{"compound": "amorphous InGaZnO4 (cooled at 270 K/ps)", "system": "O atom (bonded to 1 In, 2 Ga and 1 Zn at 1.90 to 2.47 Å), defect-free, quenched sample 1", "method": "HSE06 on r2SCAN geometries", "remark": "such values missed their lab check; a learned potential made the glass", "¹⁷O C_Q [MHz]": 2.80}